{"compound": "orthorhombic AuNi₂Ba₂", "space_group": "#71", "method": "r2SCAN", "states at the Fermi level per eV per atom of its element (Ba 5d)": 0.51, "states at the Fermi level per eV per atom of its element (Ni 3d)": 0.60, "states at the Fermi level per eV per atom of its element (Au 5d)": 0.15}
{"compound": "cubic AlCoFeCr", "space_group": "#216", "method": "r2SCAN", "states at the Fermi level per eV per atom of its element (Cr 3d)": 0.25, "states at the Fermi level per eV per atom of its element (Fe 3d)": 0.21, "states at the Fermi level per eV per atom of its element (Co 3d)": 0.037, "states at the Fermi level per eV per atom of its element (Al 3p)": 0.041}
{"compound": "tetragonal Sn₄PdRh", "space_group": "#123", "method": "r2SCAN", "states at the Fermi level per eV per atom of its element (Rh 4d)": 0.41, "states at the Fermi level per eV per atom of its element (Pd 4d)": 0.19, "states at the Fermi level per eV per atom of its element (Sn 5s)": 0.099, "states at the Fermi level per eV per atom of its element (Sn 5p)": 0.27}
{"compound": "tetragonal Ga₂Ru₂CaC", "space_group": "#123", "method": "r2SCAN", "states at the Fermi level per eV per atom of its element (Ca 3d)": 0.14, "states at the Fermi level per eV per atom of its element (Ru 4d)": 0.31, "states at the Fermi level per eV per atom of its element (Ga 4s)": 0.034, "states at the Fermi level per eV per atom of its element (Ga 4p)": 0.19, "states at the Fermi level per eV per atom of its element (C 2p)": 0.068}
{"compound": "orthorhombic PdSc₃O", "space_group": "#63", "method": "r2SCAN", "states at the Fermi level per eV per atom of its element (Sc 3d)": 1.00, "states at the Fermi level per eV per atom of its element (Pd 4d)": 0.18, "states at the Fermi level per eV per atom of its element (O 2p)": 0.031}
{"compound": "PdAg6Au5", "space_group": "C2/m", "method": "r2SCAN", "states at the Fermi level per eV per atom of its element (Pd 4d)": 0.30, "states at the Fermi level per eV per atom of its element (Ag 4d)": 0.036, "states at the Fermi level per eV per atom of its element (Au 5d)": 0.089}
{"compound": "tetragonal PtFe₂CrN", "space_group": "#123", "method": "r2SCAN", "states at the Fermi level per eV per atom of its element (Cr 3d)": 0.43, "states at the Fermi level per eV per atom of its element (Fe 3d)": 0.73, "states at the Fermi level per eV per atom of its element (Pt 5d)": 0.21, "states at the Fermi level per eV per atom of its element (N 2p)": 0.062}
{"compound": "cubic InMg₂Y", "space_group": "#216", "method": "r2SCAN", "states at the Fermi level per eV per atom of its element (Y 4d)": 0.56, "states at the Fermi level per eV per atom of its element (In 5s)": 0.022, "states at the Fermi level per eV per atom of its element (In 5p)": 0.11}